DFT results

aqueous-phase [In(H2PO4)(H2O)5]2+, octahedral, singlet, ligand bound by 1 phosphoryl O, protonated at phosphoryl O ×2; ligand, in any protonation state: phosphate by B3LYP-D4/C-PCM with 12 explicit outer waters => average bond distance between In and the phosphoryl O of the ligand 2.122 Å, average In–Ow bond distance 2.214 Å, no. of H-bonds donated to outer H₂O 10, no. of H-bonds accepted from outer H₂O 4